## Si(100)-(2×1) surface with every surface dimer terminated by one H per atom, etch step H2O2(g) → H2O (near the surface, with no covalent bond to it) + O (on its neighbour Si and the site's own Si), with the surface's Si-Si (the named bond) parted (the first reaction of H2O2 near the Si-Si back bond of (*Si)SiF3; once the site has reacted with 2 HF), in-plane supercell area: 1.18 nm2
r2SCAN+rVV10 results
remark: this method missed its lab check on barriers; another bond may react more easily
intrinsic activation energy (relative to the adsorbed reactant): 0.54 eV
relative energy of the transition state, with the separated reactants as zero: 0.17 eV
energy barrier for the back reaction: 5.89 eV
overall activation energy, taken as the largest climb from any state to a later one: 0.54 eV

## amorphous SiO2 with 4.1 OH per nm², etch step (*O)2SiF2 + HF(g) → (*O)SiF3 + *OH (HF breaking the Si-O back bond, with a neighbouring group of the surface as the proton's relay), at a site where one Si atom starts bonded to F at 1.58, F at 1.58, O at 1.59, O at 1.61 Å, 1.45 nm² cell
HSE06-D3(BJ)//r2SCAN+rVV10 results
remark: r2SCAN+rVV10 missed its lab check on barriers; one patch of a glass that a learned potential made; one site of one small amorphous model; the surface is metastable, as it has a lower form
intrinsic activation energy (relative to the adsorbed reactant): 2.52 eV
relative energy of the transition state, with the separated reactants as zero: 1.94 eV